a Si dangling bond (backed by two Si and one O) with P in place of the Si near the interface of SiO2 on Si(001), 1.3 Å into the Si from interface 1 by HSE06 (remark: one site in one model; shallow levels aren't counted) -> thermodynamically stable charge state across the entire band gap of Si 0.00 e
O_i near the interfaces of the HfO2/SiO2/Si(001) stack, 0.6 Å into the Si from interface 1, the upper (001) face of Si against SiO2, bonded to 2 Si at charge 0, bonded to 2 Si at charge -2 by HSE06 (remark: one site in one model; shallow levels aren't counted) -> thermodynamically stable charge state across the entire band gap of Si 0.00 e
O vacancy with added 2 H near the interface of Si4O5N2 on Si(001), 0.3 Å into the amorphous Si4O5N2 from interface 1 by r2SCAN (remark: one site in one model; shallow levels aren't counted) -> thermodynamically stable charge state across the entire band gap of Si 0.00 e